Relaxed structures from a DFT study of the reaction B2H6(g) → BH3* + BH3(g) (dissociative adsorption; one BH3 stays on the Ge atom) at the two atoms of one dimer (bare Ge and bare P) on otherwise H-covered Ge(001)-2×1

They can include metastable forms and reference structures, such as a clean host or a free molecule. Learned potentials proposed many of the starting structures, and made any amorphous part.

A slab (BGe111H49P, net moment 1 μB), relaxed in r2SCAN+rVV10 with the first 64 atoms held:
162
Lattice="16.001 0 0 0 16.001 0 0 0 27.5" pbc="T T F"
H 2 0.829 6
H 6 0.829 6
H 10.001 0.829 6
H 14.001 0.829 6
H 2 3.171 6
H 6 3.171 6
H 10.001 3.171 6
H 14.001 3.171 6
H 2 4.829 6
H 6 4.829 6
H 10.001 4.829 6
H 14.001 4.829 6
H 2 7.171 6
H 6 7.171 6
H 10.001 7.171 6
H 14.001 7.171 6
H 2 8.83 6
H 6 8.83 6
H 10.001 8.83 6
H 14.001 8.83 6
H 2 11.172 6
H 6 11.172 6
H 10.001 11.172 6
H 14.001 11.172 6
H 2 12.83 6
H 6 12.83 6
H 10.001 12.83 6
H 14.001 12.83 6
H 2 15.172 6
H 6 15.172 6
H 10.001 15.172 6
H 14.001 15.172 6
Ge 2 2 7
Ge 6 2 7
Ge 10.001 2 7
Ge 14.001 2 7
Ge 2 6 7
Ge 6 6 7
Ge 10.001 6 7
Ge 14.001 6 7
Ge 2 10.001 7
Ge 6 10.001 7
Ge 10.001 10.001 7
Ge 14.001 10.001 7
Ge 2 14.001 7
Ge 6 14.001 7
Ge 10.001 14.001 7
Ge 14.001 14.001 7
Ge 0 2 8.414
Ge 4 2 8.414
Ge 8.001 2 8.414
Ge 12.001 2 8.414
Ge 0 6 8.414
Ge 4 6 8.414
Ge 8.001 6 8.414
Ge 12.001 6 8.414
Ge 0 10.001 8.414
Ge 4 10.001 8.414
Ge 8.001 10.001 8.414
Ge 12.001 10.001 8.414
Ge 0 14.001 8.414
Ge 4 14.001 8.414
Ge 8.001 14.001 8.414
Ge 12.001 14.001 8.414
Ge 4.034 0 9.824
Ge 7.974 0 9.827
Ge 12.035 0 9.824
Ge 15.971 0 9.824
Ge 4.03 4.002 9.825
Ge 7.964 3.999 9.821
Ge 12.039 4.001 9.822
Ge 15.965 4.004 9.829
Ge 4.028 8.001 9.822
Ge 7.957 8 9.811
Ge 12.039 8 9.818
Ge 15.975 8.001 9.818
Ge 4.032 11.999 9.825
Ge 7.965 12.002 9.822
Ge 12.04 12 9.821
Ge 15.966 11.998 9.828
Ge 10 3.982 11.136
Ge 9.991 8.002 11.118
Ge 10.003 12.019 11.136
Ge 2.002 0 11.151
Ge 10.008 0 11.156
Ge 1.999 4.002 11.153
Ge 2 8.001 11.153
Ge 2 11.999 11.152
Ge 6.004 -0.001 11.323
Ge 14.002 0 11.325
Ge 6.001 3.998 11.326
Ge 13.995 4.01 11.338
Ge 5.998 8.001 11.318
Ge 14.012 8 11.313
Ge 6.002 12 11.327
Ge 13.997 11.991 11.336
Ge 2.003 2 12.514
Ge 10.009 2 12.52
Ge 2.001 6.001 12.517
Ge 10.002 6.004 12.469
Ge 2.003 10 12.517
Ge 10.001 10 12.468
Ge 2.004 14.001 12.514
Ge 10.009 14.001 12.52
Ge 6.006 1.999 12.789
Ge 14.002 2.002 12.789
Ge 5.998 6.009 12.786
Ge 13.996 6.024 12.8
Ge 6.004 9.991 12.789
Ge 13.998 9.977 12.798
Ge 6.007 14 12.789
Ge 14.003 13.999 12.788
Ge 0.122 2.001 14.074
Ge 3.884 2 14.075
Ge 8.127 1.999 14.077
Ge 11.888 2.028 14.085
Ge 0.12 6.006 14.081
Ge 3.882 6.003 14.08
Ge 8.134 5.977 14.051
Ge 11.843 6.104 14.056
Ge 11.845 9.896 14.052
Ge 0.122 9.995 14.08
Ge 3.885 9.997 14.08
Ge 8.141 10.009 14.054
Ge 0.122 14 14.073
Ge 3.885 14 14.074
Ge 8.128 13.997 14.078
Ge 11.89 13.973 14.084
Ge 8.931 7.997 15.236
Ge 0.755 0 15.334
Ge 3.25 0 15.335
Ge 11.257 -0.001 15.337
Ge 0.755 4.001 15.336
Ge 3.251 4 15.337
Ge 8.766 4.001 15.333
Ge 11.258 4.065 15.332
Ge 0.763 8.001 15.346
Ge 3.257 8.001 15.347
Ge 11.262 11.935 15.329
Ge 0.755 12 15.335
Ge 3.251 12 15.337
Ge 8.77 11.993 15.329
Ge 8.761 15.999 15.336
P 11.337 8.003 15.402
H 0.219 -0.001 16.776
H 3.786 0.001 16.776
H 8.226 -0.001 16.778
H 11.787 0.001 16.782
H 0.219 3.997 16.778
H 3.787 4 16.778
H 8.204 4.023 16.761
H 11.79 4.062 16.774
H 0.223 8 16.785
H 3.797 7.999 16.784
H 11.794 11.94 16.771
H 0.22 12.002 16.777
H 3.787 12.002 16.778
H 8.212 11.967 16.759
H 6.834 7.933 16.966
B 8.002 7.9 17.25
H 8.48 6.853 17.599
H 8.536 8.929 17.588

A slab (BGe111H49P, net moment 1 μB), relaxed in r2SCAN+rVV10 with the first 64 atoms held:
162
Lattice="16.001 0 0 0 16.001 0 0 0 27.5" pbc="T T F"
H 2 0.829 6
H 6 0.829 6
H 10.001 0.829 6
H 14.001 0.829 6
H 2 3.171 6
H 6 3.171 6
H 10.001 3.171 6
H 14.001 3.171 6
H 2 4.829 6
H 6 4.829 6
H 10.001 4.829 6
H 14.001 4.829 6
H 2 7.171 6
H 6 7.171 6
H 10.001 7.171 6
H 14.001 7.171 6
H 2 8.83 6
H 6 8.83 6
H 10.001 8.83 6
H 14.001 8.83 6
H 2 11.172 6
H 6 11.172 6
H 10.001 11.172 6
H 14.001 11.172 6
H 2 12.83 6
H 6 12.83 6
H 10.001 12.83 6
H 14.001 12.83 6
H 2 15.172 6
H 6 15.172 6
H 10.001 15.172 6
H 14.001 15.172 6
Ge 2 2 7
Ge 6 2 7
Ge 10.001 2 7
Ge 14.001 2 7
Ge 2 6 7
Ge 6 6 7
Ge 10.001 6 7
Ge 14.001 6 7
Ge 2 10.001 7
Ge 6 10.001 7
Ge 10.001 10.001 7
Ge 14.001 10.001 7
Ge 2 14.001 7
Ge 6 14.001 7
Ge 10.001 14.001 7
Ge 14.001 14.001 7
Ge 0 2 8.414
Ge 4 2 8.414
Ge 8.001 2 8.414
Ge 12.001 2 8.414
Ge 0 6 8.414
Ge 4 6 8.414
Ge 8.001 6 8.414
Ge 12.001 6 8.414
Ge 0 10.001 8.414
Ge 4 10.001 8.414
Ge 8.001 10.001 8.414
Ge 12.001 10.001 8.414
Ge 0 14.001 8.414
Ge 4 14.001 8.414
Ge 8.001 14.001 8.414
Ge 12.001 14.001 8.414
Ge 4.032 0 9.823
Ge 7.969 0 9.827
Ge 12.031 0 9.825
Ge 15.968 0 9.825
Ge 4.035 4.001 9.824
Ge 7.961 4.004 9.827
Ge 12.032 4.001 9.821
Ge 15.971 4.002 9.825
Ge 4.032 8 9.822
Ge 7.945 8.001 9.815
Ge 12.034 8 9.814
Ge 15.981 8.001 9.814
Ge 4.035 12 9.824
Ge 7.962 11.998 9.826
Ge 12.032 12 9.821
Ge 15.971 11.999 9.825
Ge 2 0 11.149
Ge 10.006 3.988 11.149
Ge 9.995 8.001 11.121
Ge 10.005 12.012 11.149
Ge 10.002 0 11.154
Ge 2.002 4.001 11.15
Ge 2.003 8.001 11.151
Ge 2.002 12.001 11.15
Ge 5.999 0 11.324
Ge 13.997 0 11.325
Ge 5.997 4.007 11.333
Ge 13.996 3.997 11.322
Ge 5.989 8.001 11.331
Ge 14.011 8.001 11.297
Ge 5.997 11.994 11.333
Ge 13.997 12.005 11.322
Ge 2.001 2 12.512
Ge 9.997 1.998 12.521
Ge 2.004 6.001 12.514
Ge 9.929 6.013 12.482
Ge 2.004 10.001 12.514
Ge 9.929 9.987 12.484
Ge 2.002 14.001 12.512
Ge 9.998 14.003 12.521
Ge 6.001 2.001 12.786
Ge 13.999 2.002 12.79
Ge 6.008 6.007 12.8
Ge 14.015 6.017 12.768
Ge 6.008 9.994 12.801
Ge 14.017 9.984 12.768
Ge 6.001 14.001 12.787
Ge 13.999 14 12.79
Ge 11.862 6.041 14.015
Ge 11.864 9.963 14.015
Ge 0.119 2 14.072
Ge 3.882 2.002 14.074
Ge 8.116 2.01 14.08
Ge 11.879 2.024 14.081
Ge 0.122 6.001 14.075
Ge 3.881 6.006 14.079
Ge 8.115 6.067 14.109
Ge 8.114 9.934 14.11
Ge 0.123 10 14.074
Ge 3.88 9.995 14.079
Ge 0.12 14.001 14.072
Ge 3.881 13.999 14.074
Ge 8.117 13.992 14.08
Ge 11.88 13.98 14.08
P 11.188 8.002 15.114
Ge 0.752 0 15.333
Ge 3.248 0 15.334
Ge 8.746 0.001 15.334
Ge 11.243 0.001 15.34
Ge 0.751 3.998 15.335
Ge 3.247 4.002 15.336
Ge 8.717 4.03 15.326
Ge 11.211 4.047 15.33
Ge 0.745 8 15.338
Ge 3.243 8.001 15.349
Ge 0.751 12.003 15.334
Ge 3.247 11.999 15.336
Ge 8.72 11.971 15.326
Ge 11.214 11.957 15.327
Ge 8.741 7.999 15.542
H 11.803 11.905 16.745
H 0.213 -0.001 16.773
H 3.781 0.001 16.776
H 8.217 0 16.777
H 11.778 0.001 16.782
H 0.208 4.001 16.773
H 3.779 3.999 16.778
H 8.21 4.005 16.774
H 11.793 4.094 16.752
H 0.17 8 16.764
H 3.774 8.002 16.789
H 0.208 11.999 16.772
H 3.778 12.003 16.778
H 8.215 11.994 16.775
H 7.012 7.904 17.4
B 8.219 7.953 17.547
H 8.72 6.938 17.969
H 8.636 8.986 18.012

A slab (BGe111H49P, net moment 0.9 μB), relaxed in r2SCAN+rVV10 with the first 64 atoms held:
162
Lattice="16.001 0 0 0 16.001 0 0 0 27.5" pbc="T T F"
H 2 0.829 6
H 6 0.829 6
H 10.001 0.829 6
H 14.001 0.829 6
H 2 3.171 6
H 6 3.171 6
H 10.001 3.171 6
H 14.001 3.171 6
H 2 4.829 6
H 6 4.829 6
H 10.001 4.829 6
H 14.001 4.829 6
H 2 7.171 6
H 6 7.171 6
H 10.001 7.171 6
H 14.001 7.171 6
H 2 8.83 6
H 6 8.83 6
H 10.001 8.83 6
H 14.001 8.83 6
H 2 11.172 6
H 6 11.172 6
H 10.001 11.172 6
H 14.001 11.172 6
H 2 12.83 6
H 6 12.83 6
H 10.001 12.83 6
H 14.001 12.83 6
H 2 15.172 6
H 6 15.172 6
H 10.001 15.172 6
H 14.001 15.172 6
Ge 2 2 7
Ge 6 2 7
Ge 10.001 2 7
Ge 14.001 2 7
Ge 2 6 7
Ge 6 6 7
Ge 10.001 6 7
Ge 14.001 6 7
Ge 2 10.001 7
Ge 6 10.001 7
Ge 10.001 10.001 7
Ge 14.001 10.001 7
Ge 2 14.001 7
Ge 6 14.001 7
Ge 10.001 14.001 7
Ge 14.001 14.001 7
Ge 0 2 8.414
Ge 4 2 8.414
Ge 8.001 2 8.414
Ge 12.001 2 8.414
Ge 0 6 8.414
Ge 4 6 8.414
Ge 8.001 6 8.414
Ge 12.001 6 8.414
Ge 0 10.001 8.414
Ge 4 10.001 8.414
Ge 8.001 10.001 8.414
Ge 12.001 10.001 8.414
Ge 0 14.001 8.414
Ge 4 14.001 8.414
Ge 8.001 14.001 8.414
Ge 12.001 14.001 8.414
Ge 4.031 0.001 9.825
Ge 7.974 0 9.829
Ge 12.033 0.001 9.827
Ge 15.973 -0.001 9.825
Ge 4.021 4 9.823
Ge 7.956 3.996 9.818
Ge 12.041 4 9.819
Ge 15.97 4.001 9.826
Ge 4.026 8.001 9.826
Ge 7.966 8 9.822
Ge 12.032 8.001 9.826
Ge 15.979 8 9.821
Ge 4.025 12.001 9.823
Ge 7.958 12.003 9.818
Ge 12.044 12.005 9.818
Ge 15.973 11.999 9.826
Ge 9.999 3.97 11.124
Ge 10.002 12.037 11.121
Ge 2.002 0.001 11.158
Ge 10.006 0.002 11.165
Ge 1.996 4.001 11.16
Ge 2 8.001 11.166
Ge 9.996 8 11.157
Ge 1.999 12 11.161
Ge 6.003 0.001 11.32
Ge 14.002 0.001 11.321
Ge 5.991 3.994 11.313
Ge 14 4.007 11.324
Ge 6.001 7.999 11.315
Ge 14.009 8 11.305
Ge 5.995 12.007 11.316
Ge 14.003 12 11.323
Ge 2.001 2.001 12.526
Ge 10.006 2.003 12.533
Ge 1.995 6 12.53
Ge 9.99 5.965 12.487
Ge 2.002 10.002 12.531
Ge 9.998 10.041 12.478
Ge 2.002 14.002 12.524
Ge 10.005 14.002 12.534
Ge 5.994 2 12.789
Ge 14.009 2.006 12.785
Ge 5.967 5.995 12.777
Ge 14.027 6.018 12.791
Ge 5.973 10.001 12.778
Ge 14.029 9.988 12.782
Ge 5.995 14.001 12.79
Ge 14.011 14 12.788
Ge 11.87 10.034 14.045
Ge 8.117 10.126 14.044
Ge 0.121 2 14.086
Ge 3.881 2.002 14.088
Ge 8.117 1.988 14.083
Ge 11.895 2.014 14.088
Ge 8.105 5.877 14.057
Ge 0.129 6.002 14.106
Ge 3.868 6 14.096
Ge 11.864 5.976 14.051
Ge 0.13 9.998 14.102
Ge 3.875 10.004 14.101
Ge 0.123 14.001 14.086
Ge 3.881 14.004 14.087
Ge 8.117 14.014 14.088
Ge 11.894 13.996 14.087
Ge 8.88 8.002 15.013
P 11.211 8.01 15.133
Ge 0.756 0.001 15.348
Ge 3.245 0.002 15.349
Ge 8.765 0.001 15.355
Ge 11.25 0.004 15.354
Ge 8.774 3.949 15.395
Ge 0.757 3.994 15.357
Ge 3.243 3.997 15.355
Ge 11.249 4.002 15.39
Ge 0.766 8.001 15.367
Ge 3.248 8.001 15.361
Ge 0.757 12.006 15.355
Ge 3.245 12.01 15.356
Ge 11.252 12.004 15.387
Ge 8.777 12.052 15.392
H 9.025 8.043 16.719
H 0.218 -0.001 16.789
H 3.782 0.001 16.79
H 8.222 0.008 16.794
H 11.786 -0.001 16.796
H 0.218 3.993 16.798
H 3.785 3.999 16.795
H 8.2 3.998 16.819
H 11.805 4.028 16.822
H 0.228 8.003 16.808
H 3.794 7.998 16.799
H 0.219 12.008 16.796
H 3.785 12.008 16.796
H 8.203 11.988 16.816
H 11.809 11.98 16.819
B 10.402 8.03 16.93
H 10.498 6.988 17.511
H 10.528 9.074 17.502

A slab (BGe111H49P, net moment 1 μB), relaxed in r2SCAN+rVV10 with the first 64 atoms held:
162
Lattice="16.001 0 0 0 16.001 0 0 0 27.5" pbc="T T F"
H 2 0.829 6
H 6 0.829 6
H 10.001 0.829 6
H 14.001 0.829 6
H 2 3.171 6
H 6 3.171 6
H 10.001 3.171 6
H 14.001 3.171 6
H 2 4.829 6
H 6 4.829 6
H 10.001 4.829 6
H 14.001 4.829 6
H 2 7.171 6
H 6 7.171 6
H 10.001 7.171 6
H 14.001 7.171 6
H 2 8.83 6
H 6 8.83 6
H 10.001 8.83 6
H 14.001 8.83 6
H 2 11.172 6
H 6 11.172 6
H 10.001 11.172 6
H 14.001 11.172 6
H 2 12.83 6
H 6 12.83 6
H 10.001 12.83 6
H 14.001 12.83 6
H 2 15.172 6
H 6 15.172 6
H 10.001 15.172 6
H 14.001 15.172 6
Ge 2 2 7
Ge 6 2 7
Ge 10.001 2 7
Ge 14.001 2 7
Ge 2 6 7
Ge 6 6 7
Ge 10.001 6 7
Ge 14.001 6 7
Ge 2 10.001 7
Ge 6 10.001 7
Ge 10.001 10.001 7
Ge 14.001 10.001 7
Ge 2 14.001 7
Ge 6 14.001 7
Ge 10.001 14.001 7
Ge 14.001 14.001 7
Ge 0 2 8.414
Ge 4 2 8.414
Ge 8.001 2 8.414
Ge 12.001 2 8.414
Ge 0 6 8.414
Ge 4 6 8.414
Ge 8.001 6 8.414
Ge 12.001 6 8.414
Ge 0 10.001 8.414
Ge 4 10.001 8.414
Ge 8.001 10.001 8.414
Ge 12.001 10.001 8.414
Ge 0 14.001 8.414
Ge 4 14.001 8.414
Ge 8.001 14.001 8.414
Ge 12.001 14.001 8.414
Ge 4.034 0 9.824
Ge 7.974 0 9.827
Ge 12.035 0 9.824
Ge 15.971 0 9.824
Ge 4.032 4.002 9.826
Ge 7.966 4 9.822
Ge 12.039 4 9.82
Ge 15.966 4.003 9.828
Ge 4.028 8 9.822
Ge 7.957 8.001 9.811
Ge 12.038 8.001 9.818
Ge 15.975 8.001 9.818
Ge 4.029 12 9.824
Ge 7.964 12.001 9.822
Ge 12.038 11.999 9.822
Ge 15.964 11.997 9.828
Ge 2.002 0 11.15
Ge 10.003 3.983 11.135
Ge 9.99 7.997 11.119
Ge 10 12.017 11.139
Ge 10.008 0 11.155
Ge 2 4.002 11.152
Ge 2 8.001 11.152
Ge 1.998 11.999 11.153
Ge 6.004 0.002 11.323
Ge 14.001 -0.001 11.325
Ge 6.003 4.003 11.328
Ge 13.996 4.009 11.335
Ge 5.998 8 11.318
Ge 14.011 8 11.312
Ge 6 12.004 11.325
Ge 13.995 11.99 11.338
Ge 2.004 2.001 12.513
Ge 10.008 2.001 12.519
Ge 2.002 6.002 12.516
Ge 9.997 5.998 12.47
Ge 2 10 12.517
Ge 10.001 9.993 12.472
Ge 2.003 14.001 12.513
Ge 10.008 14.001 12.52
Ge 6.007 2.002 12.789
Ge 14.002 2.002 12.787
Ge 6.007 6.011 12.791
Ge 13.997 6.023 12.796
Ge 5.997 9.993 12.785
Ge 13.995 9.976 12.8
Ge 6.005 14.003 12.789
Ge 14.001 13.998 12.789
Ge 11.844 6.104 14.048
Ge 0.122 2.002 14.072
Ge 3.885 2.002 14.074
Ge 8.127 2.008 14.078
Ge 11.889 2.027 14.083
Ge 0.121 6.007 14.079
Ge 3.885 6.005 14.079
Ge 8.143 6.002 14.06
Ge 11.842 9.895 14.059
Ge 0.12 9.995 14.081
Ge 3.882 9.998 14.08
Ge 8.13 10.027 14.052
Ge 0.121 14.001 14.073
Ge 3.884 14.001 14.074
Ge 8.126 14.005 14.076
Ge 11.887 13.971 14.086
Ge 8.932 8.009 15.25
Ge 0.754 0.001 15.333
Ge 3.25 0.001 15.334
Ge 8.76 0.005 15.335
Ge 11.257 0 15.336
Ge 0.754 4.002 15.334
Ge 3.251 4.002 15.335
Ge 8.77 4.013 15.33
Ge 11.262 4.066 15.327
Ge 0.762 8 15.345
Ge 3.257 8 15.347
Ge 11.255 11.935 15.333
Ge 0.754 12.001 15.335
Ge 3.25 12.001 15.337
Ge 8.763 12.003 15.334
P 11.341 7.995 15.403
H 0.218 0 16.774
H 3.786 0.001 16.776
H 8.225 0.002 16.777
H 11.786 0 16.781
H 0.219 3.998 16.776
H 3.785 4.001 16.777
H 8.216 4.034 16.762
H 11.795 4.063 16.77
H 0.22 7.999 16.783
H 3.796 8.002 16.785
H 11.788 11.941 16.775
H 0.218 12.003 16.776
H 3.785 12.003 16.778
H 8.201 11.984 16.761
H 6.867 8.186 17.016
B 8.043 8.196 17.264
H 8.565 7.149 17.58
H 8.552 9.223 17.623
